Simulation summary

one-shot HSE06 on r2SCAN+rVV10 orbitals and geometries gives an m-ZrO₂ (001) slab in vacuum (P21/c, 6 cation layers) (each surface carrying 3 added H₂O per 27 Å²) (remark: the same calculation in r2SCAN+rVV10 missed its lab check) a surface energy γ (mean of both faces, relative to the crystal and free H2O at 0 K) of -0.2 J/m² and a total-energy change on adsorption per H₂O added to the pristine slab (negative if stabilizing) of -0.959 eV.
RPBE//rev-vdW-DF2 predicts that the (011) surface plane of NiSi (nickel monosilicide) (space group #62) (outer planes as cut: Si2/Si2/Ni2/Ni2 at depths of 0.0/1.0/1.7/2.1 Å, axes: 5.2 × 3.4 × 5.6 Å) (remark: not checked against measurements; the surface reconstructs far from this termination) has a surface energy γ (at mid-range chemical potentials) of 1.5 J/m².
RPBE//rev-vdW-DF2 predicts that the (100) surface plane of CoSi (cobalt monosilicide) (space group #198) (outer planes as cut: Si/Co/Co/Si at depths of 0.0/0.1/1.3/1.4 Å) (remark: not checked against measurements) has a surface energy γ of 2.3 J/m².
optB88-vdW//rev-vdW-DF2 gives the (102) surface plane of Al₃Ta (tantalum trialuminide) (space group #139) (axes: 3.8 × 3.8 × 8.6 Å) (remark: not checked against measurements) a surface energy γ of 2.2 J/m².
r2SCAN on r2SCAN+rVV10 geometries predicts that an m-Hf₀.₅Zr₀.₅O₂ (010) slab in vacuum (P21/c, 6 cation layers) (1 HCl adsorbed on each side of the slab per 27 Å² cell, alternating Hf and Zr cation planes) (remark: not checked against measurements) has a surface energy γ (mean of both faces, relative to the crystal and free HCl at 0 K) of 0.8 J/m², an E_rel w.r.t. monoclinic P21/c bulk and HCl(g) at 0 K of 217.0 meV per cation and a total-energy change on adsorption per HCl added to the pristine slab (negative if stabilizing) of -1.126 eV.
LDA on r2SCAN+rVV10 geometries predicts that a free-standing (010) film of 6 cation layers cut from antipolar orthorhombic (Pbca) HfO2 (indexed on a 10.0 × 5.2 × 5.0 Å cell, at -1.5% biaxial strain, bare) (remark: not checked against measurements) has a surface energy γ (mean of both faces, relative to the equally strained crystal) of 2.2 J/m², an energy difference ΔE relative to the undeformed monoclinic (P21/c) bulk crystal of 577.2 meV per cation, a parent-crystal energy at the film's strain, referenced to the bulk monoclinic P21/c phase at zero strain of 29.2 meV per cation and an abs. face-to-face vacuum-level offset of 0.00 eV.
LDA on r2SCAN+rVV10 geometries predicts that a free-standing (100) film of 6 cation layers cut from cubic (fluorite, Fm-3m) CeO2 (with 1 H2O taken up on each face per 29 Å² cell) (remark: the same calculation in r2SCAN+rVV10 missed its lab check) has a surface energy γ (mean of both faces, relative to the crystal and free H2O at 0 K) of 0.8 J/m² and a total-energy change on adsorption per H₂O added to the pristine slab (negative if stabilizing) of -2.101 eV.
r2SCAN+rVV10 predicts that a free-standing (0001) film of 5 cation layers cut from layered hexagonal (P63/mmc) AlN (indices defined for lattice constants 3.3, 3.3, 4.1 Å, nothing adsorbed) (remark: not checked against measurements) has a surface energy γ (mean of both faces) of 1.2 J/m², an excess energy over wurtzite bulk (P63mc) of 486.6 meV per cation, an energy of the crystal that it was cut from relative to the bulk wurtzite (P63mc) phase of 211.8 meV per cation and an abs. face-to-face vacuum-level offset of 0.00 eV.
RPBE//rev-vdW-DF2 predicts that WAl₅ (101̄2) (space group #182) (outer planes as cut: Al2/AlW/Al2/Al2 at depths of 0.0/0.5/1.0/1.5 Å) (remark: not checked against measurements) has a surface energy γ (at mid-range chemical potentials) of 1.8 J/m².
HSE06 on r2SCAN+rVV10 geometries predicts that a free-standing (0001) film of 3 cation layers cut from wurtzite (P63mc) ZnO (2×2 cell, with 2 × (F⁻ added on the positive face and H⁺ added on the negative face) per 36 Å² cell) (remark: not checked against measurements) has a surface energy γ (mean of both faces, relative to the crystal and free HF at 0 K) of 0.3 J/m² and an E − E(bulk P63mc wurtzite + free HF) at 0 K of 101.3 meV per cation.
PBEsol on r2SCAN+rVV10 geometries gives an isolated slab of 8 cation layers cleaved from bulk α-Al₂O₃ (corundum, R3̄c) along the (0001) plane (reference cell for hkl: 4.8 × 4.8 × 13.0 Å, adsorbate loading per face: 1 HF per 20 Å²) (remark: not checked against measurements) a surface energy γ (mean of both faces, relative to the crystal and free HF at 0 K) of 0.2 J/m², a ΔE vs. bulk α phase (R3̄c) + free HF at 0 K of 31.6 meV per cation and a total-energy change on adsorption per HF added to the pristine slab (negative if stabilizing) of -2.007 eV.
r2SCAN+rVV10 on rescaled PBEsol geometries gives the (110) surface of CoSi2 (fluorite structure, unreconstructed, terrace ending in a whole Si-Co-Si layer, vicinal to (111), lowest-energy edge termination in PBEsol at midway chemical potentials, whose least coordinated atom is Co with 6 neighbours, stoichiometric) (remark: not checked against measurements) a surface energy γ of 2.2 J/m².